Calculations on La3Cu4Ge4 in Immm with r2SCAN yield a net magnetic moment of 0.0 μB/atom.
Calculations on VCuK2Se4 in Fddd with DD-r2SCANH with spin-orbit coupling yield a calculated band gap of 2.3 eV.